DFT results

1. baddeleyite (ZrO2), N_O–La_Zr center, charge 0, on the O site with 4 Zr at 2.15 to 2.27 Å, atom: Zr with 6 O at 2.02 to 2.35 Å and 1 N at 2.11 Å, 2.1 Å from the defect: r²SCAN Zr Bader charge q (ground state) 2.59 e, change in Zr Bader charge relative to the perfect crystal -0.07 e
2. HfZrO4 [Pc], C on O's site next to Ta on Hf's site, polar orthorhombic phase, Hf and Zr in alternate (001) planes, charge +3, on the O site with 2 Hf at 2.04 to 2.13 Å and 1 Zr at 2.17 Å: r²SCAN QTAIM charge of a single Zr atom 3.7 Å away from the defect centre 2.69 e
3. hydroxylated (0001) slab of hexagonal La2O3 (OH coverage: 10.0 nm⁻²), Zr atom (in C7H12NOZr; bonded to O, N and 5 C, and to 3 O of the surface) of the adsorbed product of the step O-Zr(C5H5)(NMe2)2* + H2O → O-Zr(C5H5)(NMe2)(OH)* + HNMe2 (earlier: ZrCp(NMe2)3 binds at O-H and loses NMe2 as HNMe2), 0.83 nm⁻² coverage: r2SCAN on r2SCAN+rVV10 geometries (remark: one of several forms of this termination; the surface is metastable, as it has a lower form; the product may have lower forms; a little less sure, as it converged slowly) net Bader charge of the core-ionized zirconium atom, core-hole charge included 2.46 e, change in adsorbate Bader electron population from the ground state to the core-hole state (overestimates electron transfer) 0.41